crystal & case & theory & remark & O 1s binding energy shift with respect to the same atom without the defect [eV] \\
\hline
SiO2/Si(110) & O atom (bonded to 2 Si at 1.61 to 1.62 Å with an angle of 141°; 2.0 Å from the defect's centre; 1.8 Å into the amorphous SiO2 from the interface) at a Si dangling bond (backed by two O and one Si) with added F (charge 0; 1.7 Å into the amorphous SiO2 from the interface) in a stack & r2SCAN ΔSCF on HSE06 geometries & atoms' shifts narrowly missed their lab check; one small model of the interface & 0.20 \\